First-principles data

hydroxylated monoclinic HfO2(-111), with 2.3 terminal OH, 2.3 bridging OH and 2.3 H2O per nm², F atom (bonded to Hf of the surface; accepting an H bond from O) of reacted XeF2 (split into Xe (with no bond to the surface) and 2 × F (on Hf)), coverage 0.76 per nm² / HSE06 ΔSCF on r2SCAN+rVV10 geometries (remark: its lab check passed, but had no case like this; other products may be lower) / BE(F 1s) relative to E$_{vac}$ of the surface prior to adsorption (single-line experimental calibration) 688.37 eV